Computed values

With r2SCAN+D3(BJ)+SOC, we obtain for Br substituting for Se (site 2 of 2) in Zn4SSeTe2 (R3m) (1 in 6) (remark: doubtful: it includes the strain energy of another functional's geometry) a substitutional energy of 1.57 eV.
Calculations on hexagonal Hf6ZrTi2(10-10) (P6/mmm) (12.6 Å thick film) with GGA-PBEsol yield a surface formation energy of 2.17 J/m².
Calculations on orthorhombic BaIr2In5(1 0 0) (Immm) (4.3 Å thick film) with r²SCAN yield an average distance from each atom to its closest neighbor of 2.728 Å, an extent of the slab's atomic coordinates along the surface normal of 2.478 Å and a shortest interatomic contact of 2.627 Å.
Calculations on alpha-cristobalite silicon(IV) oxide with optB86b-vdW yield a calculated largest energy gap near the Fermi level of 5.530 eV and a calculated occupied-unoccupied gap of 5.530 eV. When SiO2 (amorphous, fused silica) is measured, the band gap is 9.0 eV (298 K).
With r2SCAN+D4, we obtain for Sb substituting for Te (site 2 of 2) in Ba4SeTe3 (Pmmm) (1 in 12) a M_tot per cell of 1 μ_B and a largest on-site spin moment of 0.586 μ_B.
Calculations on orthorhombic HfZrPd2Ge2 (Pmn21) with optB88-vdW (remark: doubtful: it includes the strain energy of another functional's geometry) yield a formation energy from the elements of -0.84 eV per atom.
Calculations on NbS2 (R-3m) with DFT-LDA yield a density of states within about 0.4 eV of the Fermi energy of 0.526 states/eV per atom.
With GGA-PBEsol, we obtain for monoclinic Ta3Nb2VC6(0 1 0) (C2/m) (4.7 Å thick film) a density of states within about 0.2 eV of the Fermi energy of 0.651 states/eV per atom.
Calculations on neutral Hf on the Y site in tetragonal Y2HfIr3 (P4/mmm) (supercell size: 24 atoms, reference: pure elements) with HSE (remark: doubtful: it includes the strain energy of another functional's geometry) yield an E_f of 0.08 eV.
With PBEsol+DMFT, we obtain for tetragonal Nb5Se2 (I4/mmm) a maximum long-time d-shell magnetic moment in the paramagnetic phase of 0.098 μ_B, a max. d-shell μ_inst of 1.731 μ_B and a mass enhancement m*/m of 1.110.
With HISS, we obtain for tetragonal Ni3Sb(1 0 0) (I4/mmm) (7.3 Å thick film) (remark: doubtful: it includes the strain energy of another functional's geometry) a surface formation energy of 1.93 J/m².
With r²SCAN, we obtain for a (11-20) surface slab of In4NP3 (about 10 Å thick, with arsenic in place of the outermost phosphorus) an E_vac − E_VBM of 5.25 eV.
With HSE, we obtain for W replacing Sc in Heusler ScCu2Ga (Fm-3m) (on 1 of 8 sublattice sites) a density of states within about 0.4 eV of the Fermi energy of 0.244 states/eV per atom.
Calculations on a neutral interstitial H atom in monoclinic Ge7SSe5Te (Cm) (supercell size: 42 atoms, reference: pure elements) with vdW-DF3-opt2 (remark: doubtful: it includes the strain energy of another functional's geometry) yield an E_f of 1.28 eV.
With HSE, we obtain for Ge replacing S in cubic Cu3AsS4 (P-43m) (on 1 of 16 sublattice sites) (remark: doubtful: the average over energy may be far from the value at the Fermi level itself, and can even change the other way) a density of states within about 0.4 eV of the Fermi energy of 0.208 states/eV per atom.
Calculations on Br replacing S (site 1 of 7) in trigonal Nb2Mo2S7Se (P3m1) (on 1 of 21 sublattice sites) with DFT-LDA (remark: doubtful: it includes the strain energy of another functional's geometry) yield a substitutional energy of -0.46 eV.